| compound | symmetry | system | functional | remark | substitution energy [eV] |
|---|---|---|---|---|---|
| ordered Sc0.6Al0.4N | C2/m, No. 12 | Si_N defect (next to 4 Al and 2 Sc), 1 of 15 replaced | GGA-PBE | doubtful: it includes the strain energy of another functional's geometry | 7.4 |
| ZrTi2N3 | P-3m1 | Mo substituting for Ti, 1 in 8 | PET-OMat-S (machine-learned potential) | - | 2.8 |
| ordered GaP0.4As0.6 | Cm, No. 8 | Si_Ga defect (site 1 of 5), 1 of 15 replaced | PET-OMat-S (machine-learned potential) | - | 1.1 |
| epsilon-CoSi | - | Fe_Co defect, 1 of 16 replaced | SevenNet-l3i5 (machine-learned potential) | - | 0.3 |
| ordered SnS0.25Se1.75 | Pm, No. 6 | I_Se defect (site 4 of 7), 1 of 14 replaced | PBE+D3(BJ) | doubtful | -0.3 |
| ordered BaHf0.5Zr0.5O3 | P4/mmm, No. 123 | Sc_Hf defect, 1 of 4 replaced | GGA-PBEsol | - | 2.7 |
| La5YO9 | Cm | P substituting for O (site 1 of 9), 1 in 18 | GGA-PBE | doubtful: it includes the strain energy of another functional's geometry | 5.5 |
| CdLi6Tl5 | P3m1, No. 156 | Sn_Tl defect (site 5 of 5), 1 of 15 replaced | GGA-PBEsol | - | -0.3 |